First-principles data

| Crystal | System | Functional | Remark | Result |
|---|---|---|---|---|
| the gas-phase reaction Ti(OEt)4 → TiH(OEt)3 + MeCHO | - | ωB97M-V//PBE0-D3(BJ) | not checked against measurements | ΔH_298K for the reaction 202.4 kJ mol⁻¹; Gibbs free energy of reaction at 298 K and 1 bar 151 kJ mol⁻¹; Gibbs free energy of reaction at 500 K and 1 bar 113 kJ mol⁻¹; Gibbs free energy of reaction at 700 K and 1 bar 74 kJ mol⁻¹ |
| amorphous Ga-Zn oxide (Ga:Zn = 1:1) | O atom (neighbours Ga at 1.83 Å (which has 4 O), Zn at 2.00 Å (4 O), Zn at 2.04 Å (4 O), Ga at 2.21 Å (4 O); 3.37 Å from the defect) at an O vacancy (charge +1; the missing O was bonded to 2 Ga and 1 Zn; nearest metals Ga at 1.8 Å, Zn at 2.0 Å, Ga at 2.7 Å, Ga at 3.5 Å and Ga at 3.6 Å) | LAK on r2SCAN geometries | a learned potential made the glass; this form is never the stable one in HSE06 | l = 0 component of the spin population in the atom's PAW augmentation sphere 0.005 electrons; p-projected spin density integrated over the atomic PAW sphere 0.042 electrons |
| Si0.5Ge0.5(100)-(2×1), with one H on each dimer atom | reaction Si-H* + PH3 → Si-PH2* + H2, 1.22 nm² cell, gas at 10 Pa | transition-state theory on r2SCAN+rVV10 | this method missed its lab check on sticking probabilities; one random arrangement of the alloy; with estimated vibrations | log10 of the net turnover frequency in s⁻¹ at 150 °C, neglecting competing reactions -21.0; log10 of the net turnover frequency in s⁻¹ at 250 °C, neglecting competing reactions -16.7; log10 of the net turnover frequency in s⁻¹ at 350 °C, neglecting competing reactions -13.8; log10 of the net turnover frequency in s⁻¹ at 450 °C, neglecting competing reactions -11.7 |
| dehydrated surface of amorphous SiO2 bearing strained, exposed Si centers and 1.4 free OH groups per square nanometer | reaction O-H* + HfCl4 → O-HfCl3* + HCl at a full inhibitor layer of butanethiol (bound by BuSH → C4H9S* + H*; 0.7 per nm²), in-plane cell area 1.45 nm², pressure of the gas 10 Pa | transition-state theory on ωB97M-V//r2SCAN+rVV10 | not checked against measurements; one patch of a glass that a learned potential made; the slab has a lower form; with estimated vibrations | activation energy for reaction out of the adsorbed state from the Arrhenius equation at 250 °C 0.92 eV; log10 of the forward rate constant from the adsorbed state (s⁻¹) at 250 °C 4.3; log10(k_−1/s⁻¹) for the reverse step at 250 °C 10.8; log10 of the fraction of impinging molecules that react at 250 °C -2.1 |
| bare W(110) surface | reaction Mo(NtBu)2(NMe2)2 → Mo(NtBu)2(NMe2)* + NMe2* (Mo(NtBu)2(NMe2)2 = bis(tert-butylimido)bis(dimethylamido)molybdenum) at a full inhibitor layer of 3-hexyne (bound by hexyne → C6H9* + ½ H2; 3.4 per nm²), 1.48 nm² supercell | rev-vdW-DF2//r2SCAN+rVV10 | not checked against measurements; a higher saddle may lie on the way; its electronic state is in doubt | activation barrier from the adsorbed state 4.12 eV |
| the gas-phase dissociation Ir(acac)(CO) → Ir(CO) + acac | acac: acetylacetonato | r2SCAN-D4//ωB97X-D3(BJ) | not checked against measurements | D_0 3.73 eV |
| clean Si(001)-(2×1) with a single subsurface Sb dopant atom just under the site | reaction GeH4(g) → GeH3* + H* (dissociative adsorption) at the two atoms of one dimer (bare Si and bare Si), 2.36 nm² surface cell | transition-state theory on HSE06-D3(BJ)//r2SCAN+rVV10 | r2SCAN+rVV10 missed its lab check on barriers; a barrierless path may exist; its electronic state is in doubt | log10 of the surface reaction rate constant in s⁻¹, starting from the adsorbed state, at 800 °C 10.3; log10 of the surface reaction rate constant in s⁻¹, starting from the adsorbed state, at 1000 °C 10.6 |
| [PbF(OH)(H2O)2] in aqueous solution | SS-4 geometry, singlet spin state | ωB97M-V/SMD//B3LYP-D4 with 12 explicit outer waters | - | total outer-water charge (IAO) -0.18 e |